Task: estimate the LDA result for a neutral native nitrogen interstitial in hexagonal gallium nitride (supercell size: 36 atoms).
Answer: net spin magnetic moment per cell 1 μB and maximum site-projected spin moment 0.358 μB